Q: What does r²SCAN+rVV10 give for a single layer of NbOI2-type NbOI2 (at +4% biaxial strain, uniform polarization reversal at fixed lattice, s is the path length over all atoms) (remark: not checked against measurements)?
A: The metal off-centring along the M–O chain axis at s = 0.06 Å is 0.23 Å, the metal off-centring along the M–O chain axis at s = 0.16 Å is 0.18 Å, the metal off-centring along the M–O chain axis at s = 0.25 Å is 0.12 Å, the metal off-centring along the M–O chain axis at s = 0.38 Å is 0.03 Å and the metal off-centring along the M–O chain axis at s = 0.48 Å is 0.00 Å.